Compound & Case & Functional & Remark & Cl 2p3/2 BE (vs. E$_{vac}$ of the adsorbate-free surface, one-point calibration to experiment) [eV] \\
\hline
bare a-InGaZnO$_4$ surface & Cl atom (bonded to Si, and to In of the surface) of intact adsorbed Si2Cl6, coverage 0.86 per nm² & PBEsol ΔSCF on r²SCAN+rVV10 geometries & its lab check passed, but had no case like this; one small patch, and a learned potential made the glass; at best metastable, as a reacted form is lower & 205.67 \\